With one-shot HSE06 on r2SCAN+rVV10 orbitals and geometries, we obtain for an isolated TiO2(001) slab of 4 cation layers cleaved from bulk anatase (I41/amd) (nothing adsorbed on either face) (remark: not checked against measurements; these methods wrongly put other TiO2 phases below rutile) a total energy minus that of the bulk rutile (P42/mnm) phase of 392.4 meV per cation and an energy of the parent bulk crystal relative to bulk rutile (P42/mnm) of -90.5 meV per cation.